DFT results

With rMS-RPBEl, we obtain for ordered Ba0.5Sr1.5InGaO5 (#1) (remark: doubtful: it includes the strain energy of another functional's geometry) an excess enthalpy over a mechanical mixture of Ima2 Ba2InGaO5 and Ima2 Sr2InGaO5 of 1.895 meV per atom.